Crystal & Symmetry & Theory & Remark & Theoretical band gap [eV] \\
\hline
UNI & P4/nmm & HSE06+D3(BJ) & doubtful & 0.80 \\
BaZn$_2$O$_3$ & Immm, No. 71 & HSE & - & 3.14 \\